| Formula | Functional | Remark | Zero-frequency dielectric constant |
|---|---|---|---|
| melt-quenched amorphous Ti–Ta–O (26.2 at.% Ti, 6.1 at.% Ta and 67.7 at.% O) | DFT-r2SCAN | a learned potential made the glass | 30.668 |
| amorphous Si60Al21Ca19 oxide | DFT-r2SCAN | a learned potential made the glass | 6.249 |
| melt-quenched amorphous GeSbTeSe (atomic ratio Ge:Sb:Te:Se = 22:18:45:15) | DFT-r2SCAN | a learned potential made the glass | 30.875 |
| melt-quenched amorphous Hf–Zr–Ta–O (13.9 at.% Hf, 12.6 at.% Zr, 5.8 at.% Ta and 67.6 at.% O) | DFT-r2SCAN | a learned potential made the glass | 20.015 |
| amorphous Si57Al43 oxynitride with 40% N | DFT-r2SCAN | a learned potential made the glass | 7.242 |
| amorphous Hf60La26Ti14 oxide | DFT-r2SCAN | a learned potential made the glass | 22.159 |
| melt-quenched amorphous SiSe (atomic ratio Si:Se = 16:84) | DFT-r2SCAN | a learned potential made the glass | 6.597 |
| melt-quenched amorphous Si–Al–O (23.3 at.% Si, 12 at.% Al and 64.7 at.% O) | DFT-r2SCAN | a learned potential made the glass | 4.523 |